Calculated properties

Calculations on LaVOTe2 (space group C2/m) with HSE06 yield a calculated band gap of 0.0 eV.
Calculations on Hf2MnCo6 (space group Fmmm, #69) with r2SCAN yield a calculated band gap of 0.0 eV.
With HSE06, we obtain for CoGeON (space group P4/mmm) a calculated band gap of 0.0 eV.
Calculations on In3SbO7 (space group Cmcm, #63) with HSE06 yield a calculated band gap of 2.3 eV.
Calculations on NaLi3TiS4 (space group P-43m, #215) with HSE06 yield a calculated band gap of 3.7 eV.
Calculations on HgGeTe (space group P3m1, #156) with HSE06 yield a calculated band gap of 0.0 eV.
Calculations on Ni4Rh3Zn (space group I4/mmm, #139) with r2SCAN yield a calculated band gap of 0.0 eV.
Calculations on Na2USnTe4 (space group P2/m, #10) with HSE06 yield a calculated band gap of 0.9 eV.
With HSE06, we obtain for LiTlFeCl5 (space group C2/c, #15) a calculated band gap of 2.7 eV.
Calculations on Zr3SnN2 (space group P63/mmc) with r2SCAN yield a calculated band gap of 0.0 eV.
With HSE06, we obtain for Ce2Cu2O2TeSe (space group P4mm) a calculated band gap of 2.2 eV.
With r2SCAN, we obtain for K2SrPa2O7 (space group I4/mmm, #139) a calculated band gap of 3.6 eV.
With HSE06, we obtain for PdHCl5 (space group Cm, #8) a calculated band gap of 0.7 eV.
Calculations on C7H19IN2 (space group P21, #4) with HSE06 yield a calculated band gap of 5.9 eV.
Calculations on BaCr2O4 (space group Pmmn, #59) with HSE06 yield a calculated band gap of 3.8 eV.
With r2SCAN, we obtain for GdMgIn (space group P-62m, #189) a calculated band gap of 0.0 eV.
With HSE06, we obtain for CeYBr3 (space group C2/m, #12) a calculated band gap of 1.0 eV.
Calculations on LiRaAs (space group P63/mmc, #194) with HSE06 yield a calculated band gap of 1.3 eV.
With r2SCAN, we obtain for Sc2RuB6 (space group Pbam, #55) a calculated band gap of 0.0 eV.
Calculations on Cs3La2BiSe6 (space group C2/m, #12) with HSE06 yield a calculated band gap of 3.1 eV.
Calculations on type-I clathrate Ba4Au3Ge20 with r2SCAN yield a calculated band gap of 0.0 eV.
Calculations on BaMo3(BO3)4 (space group C2, #5) with HSE06 yield a calculated band gap of 1.0 eV.
With HSE06, we obtain for C18H16BrNO4 (space group P21, #4) a calculated band gap of 4.6 eV.
With HSE06, we obtain for Cs2TlMnBr6 (space group Fm-3m, #225) a calculated band gap of 0.0 eV.